Computed values

Ba2RuO2Se2 (space group C2/m), (20-1) surface, ending in Ba over O, from the bulk band edges by r2SCAN meta-GGA => electron affinity (EA) 2.0 eV
HgCdSe2 (space group Pmn21), (010) facet, terminated by a half-occupied layer of HgSe over HgSe, from the bulk band edges by r2SCAN+rVV10 => electron affinity (EA) 5.5 eV
Ba2SrO3 (space group Immm), (001) facet, terminated by Ba over O, from the bulk band edges by HSE06 hybrid DFT => electron affinity (EA) 0.0 eV
Ba2Cu2O3 (space group C2/m), (001) facet, terminated by O over Ba, from the bulk band edges by HSE06 hybrid DFT (remark: The ionisation energy lies outside the usual range, so it may be wrong) => electron affinity (EA) -1.6 eV